First-principles data

tetragonal Ba4LiZn3Ge4 [#121] by BEEF-vdW -> formation energy per atom -0.50 eV per atom
Sc2Sn2O7 [C2/m] by GGA-PBEsol (remark: doubtful) -> harmonic average of the effective mass of holes over crystal directions 2.351 mₑ
hexagonal VSi2 by HSE -> density of states N(E) averaged over approximately E_F ± 0.2 eV 0.376 states/eV per atom, relative total energy (P6422 phase taken as zero) 0.00 meV/atom
orthorhombic VWMo2Si8 [#47] by PET-OMat-S (machine-learned potential) -> formation energy per atom -0.44 eV per atom
orthorhombic Ag2HgSnS2Te2 [#42] by rVV10 -> V/N 30.3 Å³/atom
rhombohedral RbLi2InBr6 [#148] by r2SCAN+D3(BJ)-ATM -> V/N 32.3 Å³/atom
cubic CaIn3 [#221] by GGA-PBEsol -> a-axis lattice constant 4.635 Å, crystal density 6.411 g/cm3, average distance from each atom to its closest neighbor 3.278 Å
rhombohedral C [#166], +3.6% uniaxial strain along [0001], other dimensions held by DFT-LDA (remark: doubtful: the k-mesh, or the interpolation on it, may be too coarse; without LO-TO splitting) -> highest optical phonon frequency at Γ 1612 1/cm; vs measured: unstrained C (diamond, Fd-3m): highest zone-centre phonon 1332 cm⁻¹ (single crystal, T2g, Raman)
monoclinic Sc2S3 [#12] by r²SCAN -> elastic Debye temperature θ_D 458.7 K
monoclinic Sn2Sb2Te5 [#8] by PBEsol+D3(BJ) -> V/N 30.5 Å³/atom
monoclinic AlB3N4 [#6], -1% uniaxial strain along [001] by GFN1-xTB (tight binding) -> elastic strain energy 0.474 meV/atom, axial stress under uniaxial loading (tensile positive) -1.901 GPa
tetragonal Sc3MnIn2 [#123] by PBEsol+SOC -> density of states N(E) averaged over approximately E_F ± 0.2 eV 0.827 states/eV per atom, largest single-site spin moment (m_max) 0.991 Bohr magnetons, largest absolute orbital contribution to an atom's magnetic moment 0.009 Bohr magnetons